According to r2SCAN, ScAlF6 [R-3] has an electronic dielectric constant of 2.06, a wavenumber of the lowest optical phonon at the Γ point of 85 cm^-1 and a maximum zone-center phonon frequency with LO-TO splitting of 746 cm^-1.
According to HSE06, Si7P8 [C2/m] has an enthalpy of formation of -0.2 eV per atom.
According to r2SCAN+rVV10, NF3 [I-43m] has a net magnetic moment μ of 0.0 μ_B/atom.
At the r2SCAN level, ScGaNb2O8 [P2] shows a density ρ of 5.33 g/cc, a decomposition energy ΔEd (compound minus competing phases) of 11 meV per atom and a cohesive energy of 6.49 eV per atom.
At the AMSET without the carriers' screening of phonons (r2SCAN's bands fitted to HSE06's, with spin-orbit coupling) level, scheelite-type PbWO4 (temperature: 900, bands: hse06, carriers: electrons, doping: 19) shows an AMSET-predicted Seebeck coefficient α at 900 K for 10¹⁹ cm⁻³ electron doping of -550 μV K⁻¹, a (S²σ)_max (n-type, T = 900 K, AMSET) of 4.1 μW/(cm K²), a maximum n-type power factor along the best axis at 900 K (AMSET) of 5.6 μW/(cm K²), an n-type power factor anisotropy at 900 K (AMSET, best-axis peak over worst-axis value at the same doping) of 6.1 and a maximum figure of merit zT under electron doping at 900 K using an assumed lattice thermal conductivity of 0.33.
According to r2SCAN, from the optical spectrum, perovskite CaNbO3 has an ωp,intra of 4.05 eV.
At the r2SCAN level, Li2Ba5Ga2P4H2S2 [Imm2] shows an enthalpy of formation of -1.2 eV per atom.
At the r2SCAN+rVV10 level, ordered Ga0.5Al0.5Sb [P3m1] shows a net magnetic moment μ of 0.0 μ_B/atom.
At the r2SCAN level, MgSc6S8 [Fm-3m] shows a smallest principal value of ħω_p of 4.64 eV, an intermediate-to-maximum principal plasma frequency ratio of 1, a flat-surface solar absorptance of 53 %, a luminous transmittance in daylight (200 nm film) of 26 %, a plasmonic quality factor −ε1/ε2 at 555 nm of 0.00 and an optical reflectivity at a wavelength of 555 nm of 2 %.
At the r2SCAN level, TiTa4B10 [P6/mmm] shows a calculated E_gap of 0.0 eV.
According to r2SCAN, for the best-conducting or the mean polarisation, Ti4CN3 [R-3m] (remark: above a zero of ε1 at 2.12 eV that is too damped to count) has a lowest plasmon energy for the electric field along the most conductive direction or averaged over directions of 12.52 eV.
At the Boltzmann equation in r2SCAN level, AlAsO4 [Cmmm] (temperature: 300) shows a lattice thermal conductivity (κxx + κyy + κzz)/3 at 300 K (r2SCAN, BTE) of 48.89 W m-1 K-1, a smallest principal value of the lattice thermal conductivity tensor at 300 K from the Boltzmann transport equation with r²SCAN of 25.65 W m-1 K-1, a r2SCAN Boltzmann-transport lattice thermal conductivity anisotropy (highest/lowest direction) at 300 K of 2.69, a mean relative phonon linewidth at 300 K (BTE, r2SCAN) of 0.78 % and a fractional contribution of intermode tunnelling to κph at T = 300 K from the phonon Boltzmann equation in r2SCAN of 0.70 %.